compound; method; remark; result
gas-phase conversion of SiH(CH3)3 to Si(CH3)3(OCH2CH3) via protonolysis by CH3CH2OH with release of H2; CCSD(T)//ωB97X-D3(BJ); -; H(products) − H(reactants) at 298 K -99.1 kJ/mol
the gas-phase protolysis NbH3Cp2 + HCl → NbH3CpCl + CpH; PW6B95-D3(BJ)//ωB97X-D3(BJ); the same calculation in ωB97M-V missed its lab check on transition metals' reaction enthalpies; H(products) − H(reactants) at 298 K 88.9 kJ/mol
the gas-phase insertion TiI4 + SiHCl → Ti(SiHClI)I3; r2SCAN-D4//ωB97X-D3(BJ); the same calculation in ωB97M-V missed its lab check on transition metals' reaction enthalpies; H(products) − H(reactants) at 298 K -124.1 kJ/mol
metathesis reaction Co(CH2CHCH2)(CO)3 + Al(C2H5)3 → Co(C2H5)(CO)3 + Al(CH2CHCH2)(C2H5)2 in the gas phase; ωB97M-V//ωB97X-D3(BJ); not checked against measurements; "H(products) − H(reactants) at 298 K 67.1 kJ/mol; reaction Gibbs free energy (T = 100 °C, p = 1 bar) 66.9 kJ/mol; reaction Gibbs free energy (T = 200 °C, p = 1 bar) 65.9 kJ/mol; reaction Gibbs free energy (T = 300 °C, p = 1 bar) 64.8 kJ/mol; reaction Gibbs free energy (T = 400 °C, p = 1 bar) 63.5 kJ/mol"